Crystal	Space group	Theory	ρ_calc [g/cm³]	Energy above the lowest-energy combination of other phases [meV/atom]	Cohesion energy [eV atom⁻¹]	Total DOS at the Fermi energy [per eV per atom]
Hf5Sc2RbN8	R-3m, no. 166	r²SCAN	9.75	16	6.80	0.19
Hg4CuZr5	P4/n, no. 85	r²SCAN	10.38	136	3.52	0.77